Computed values

At the r2SCAN+rVV10//rev-vdW-DF2 level, HiPr-amd adsorbed on Si-terminated NiSi2(111) (HiPr-amd: N,N'-diisopropylacetamidine) (remark: the same calculation in rev-vdW-DF2 missed its lab check) shows an adsorbate binding energy (negative = attractive) of -1.59 eV and a formation energy referenced to gas-phase CH₄, NH₃ and H₂ of 6.01 eV. At the optB88-vdW//rev-vdW-DF2 level, C₂H₂ on W(110) (remark: the same calculation in rev-vdW-DF2 missed its lab check) shows an adsorbate binding energy (negative = attractive) of -4.32 eV and an energy of formation from CH₄(g) and H₂(g) of 0.11 eV. According to ωB97M-V//r2SCAN+rVV10, SiMe3(OH) adsorbed on Si(100)-(2×1), with one Cl on each dimer atom (coverage 0.85 × 10¹⁴ cm⁻², molecular state) (remark: not checked against measurements) has an electronic adsorption energy ΔE_ads, exothermic negative of -0.34 eV. According to RPA+rSE@PBEsol//r2SCAN+rVV10, SiH₄ adsorbed on β-Si₃N₄(0001) carrying 6.0 F atoms and 6.0 NH groups per square nanometre (coverage 0.67 × 10¹⁴ cm⁻², molecular state) (remark: not checked against measurements) has an electronic adsorption energy ΔE_ads, exothermic negative of -0.24 eV. At the RPBE-D3//r2SCAN+rVV10 level, HF adsorbed on amorphous HfO2 with 6.7 OH per nm² (coverage 0.84 per nm², intact) (remark: not checked against measurements; partly dissociated, with a bond stretched by over 18%; one small patch, and a learned potential made the glass; at best metastable, as a reacted form is lower in r2SCAN+rVV10) shows an electronic adsorption energy ΔE_ads, exothermic negative of -0.76 eV. According to rev-vdW-DF2//r2SCAN+rVV10, AlHMe2 adsorbed on hydroxylated α-Al2O3(0001), with 15.3 bridging OH per nm² (coverage 0.73 × 10¹⁴ cm⁻², molecular state) (remark: not checked against measurements; counts from the monomer, though the vapour can be largely dimers) has an electronic adsorption energy ΔE_ads, exothermic negative of -1.68 eV. At the optB88-vdW//rev-vdW-DF2 level, Zn adatom on Mo(110) precovered with 14.3 Zn atoms per nm² (lateral cell area: 1.12 nm²) (remark: the same calculation in rev-vdW-DF2 missed its lab check on clean surfaces) shows an adsorbate binding energy (negative = attractive) of -0.69 eV and an adsorption energy penalty vs. the clean surface (positive = weaker binding) of 0.76 eV. At the r2SCAN+rVV10//rev-vdW-DF2 level, Ru(dmpd)2 adsorbed on Ru(0001) precovered with 10.1 H per nm² (1.59 nm² cell, dmpd: 2,4-dimethylpentadienyl) (remark: the same calculation in rev-vdW-DF2 missed its lab check on clean surfaces; the search may have missed a lower arrangement of the layer) shows an adsorbate binding energy (negative = attractive) of -1.11 eV and an adsorption energy penalty vs. the clean surface (positive = weaker binding) of 0.42 eV. At the r2SCAN+rVV10//rev-vdW-DF2 level, CH₃N(CH₃)CHCH₂ on Al/Ni-terminated NiAl(110) (remark: the same calculation in rev-vdW-DF2 missed its lab check) shows an adsorbate binding energy (negative = attractive) of -1.17 eV and a formation energy referenced to gas-phase CH₄, NH₃ and H₂ of 3.81 eV. According to r2SCAN+rVV10, AlMe2Cl adsorbed on α-cristobalite SiO2(101) with 4.9 Si-H per nm² (coverage 0.61 × 10¹⁴ cm⁻², molecular state) (remark: not checked against measurements; counts from the monomer, though the vapour can be largely dimers) has an electronic adsorption energy ΔE_ads, exothermic negative of -0.69 eV. At the r2SCAN+rVV10//rev-vdW-DF2 level, cyclo-CH₂CH₂CH₂CH₂CH₂CH₂ adsorbed on Co(0001) (remark: the same calculation in rev-vdW-DF2 missed its lab check) shows an adsorbate binding energy (negative = attractive) of -0.69 eV and an energy of formation from CH₄(g) and H₂(g) of 3.66 eV. At the ωB97M-V//r2SCAN+rVV10 level, O3 adsorbed on bare In0.5Ga0.5As(110) (coverage 0.69 per nm², intact) (remark: the same calculation in r2SCAN+rVV10 missed its lab check; the alloy is an ordered stand-in; at best metastable, as a reacted form is lower in r2SCAN+rVV10) shows an electronic adsorption energy ΔE_ads, exothermic negative of -2.54 eV. At the r2SCAN+rVV10//rev-vdW-DF2 level, atomic F adsorbed on Si-terminated Mo3Si(110) (remark: the same calculation in rev-vdW-DF2 missed its lab check) shows an adsorbate binding energy (negative = attractive) of -4.92 eV and an energy of formation from HF(g) and H₂(g) of -1.25 eV. At the RPBE//rev-vdW-DF2 level, MoO2Br2 adsorbed on Si-terminated hexagonal MoSi2(10-11) (remark: the same calculation in rev-vdW-DF2 missed its lab check) shows an adsorbate binding energy (negative = attractive) of -1.60 eV and an energy of formation from Mo(s), HBr(g), H₂O(g) and H₂(g) of -2.48 eV. According to vdW-DF2, Mo(NMe2)4 adsorbed on bare Cu(111) (coverage 0.67 × 10¹⁴ cm⁻², molecular state) (remark: the same calculation in r2SCAN+rVV10 missed its lab check) has an electronic adsorption energy ΔE_ads, exothermic negative of -0.32 eV. At the optB88-vdW//rev-vdW-DF2 level, N₂H₄ on Rh(211) (remark: the same calculation in rev-vdW-DF2 missed its lab check) shows an adsorbate binding energy (negative = attractive) of -1.76 eV and an energy of formation from NH₃(g) and H₂(g) of 0.13 eV. At the r2SCAN+rVV10 level, Ru(EtCp)2 adsorbed on fluorinated β-Ga2O3(010), with 2.9 terminal F and 8.7 bridging F per nm² (coverage 0.73 × 10¹⁴ cm⁻², molecular state) (remark: not checked against measurements; the surface is metastable, as it has a lower form; a bond of the surface opens) shows an electronic adsorption energy ΔE_ads, exothermic negative of -1.90 eV. According to rev-vdW-DF2, hexafluorobutadiene adsorbed on bare Ir(111) (coverage 0.98 × 10¹⁴ cm⁻², molecular state) (remark: the same calculation in r2SCAN+rVV10 missed its lab check) has an electronic adsorption energy ΔE_ads, exothermic negative of -2.97 eV. At the ωB97M-V//r2SCAN+rVV10 level, EtOH adsorbed on bare wurtzite ZnO(10-10) (coverage 0.75 per nm², intact) shows an electronic adsorption energy ΔE_ads, exothermic negative of -1.53 eV. According to RPBE-D3//r2SCAN+rVV10, pyridine adsorbed on Ge(100)-(2×1), with one OH and one H on each dimer, and every OH on the same side of the row (coverage 0.78 per nm², intact) (remark: not checked against measurements) has an electronic adsorption energy ΔE_ads, exothermic negative of -0.64 eV. At the RPBE-D3//r2SCAN+rVV10 level, W(CO)6 adsorbed on 4H-SiC(0001), with one OH on each top Si atom (coverage 1.02 per nm², intact) (remark: not checked against measurements; an idealized termination) shows an electronic adsorption energy ΔE_ads, exothermic negative of -0.39 eV. According to optB88-vdW//rev-vdW-DF2, RuCl2(CO)3 adsorbed on Ru/Si-terminated CsCl-type RuSi(110) (remark: the same calculation in rev-vdW-DF2 missed its lab check) has an adsorbate binding energy (negative = attractive) of -3.10 eV and a formation energy with Ru(s), CH₄(g), H₂O(g), HCl(g) and H₂(g) as reference species of 2.51 eV. According to RPBE-D3//r2SCAN+rVV10, W(NtBu)2(NMe2)2 adsorbed on hydroxylated bixbyite Y2O3(111), with 3.1 bridging OH per nm² (coverage 0.52 per nm², intact) (remark: not checked against measurements; a bond of the surface opens) has an electronic adsorption energy ΔE_ads, exothermic negative of -1.51 eV. According to r2SCAN+rVV10, H2S adsorbed on TiN(111), with a full layer of O in the places of the next N (coverage 1.08 per nm², intact) (remark: not checked against measurements; an idealized termination) has an electronic adsorption energy ΔE_ads, exothermic negative of -0.18 eV.